Computed values

- SrSn3O4, sheet: DFT-PBEsol (remark: doubtful) E_vac − E_VBM 3.27 eV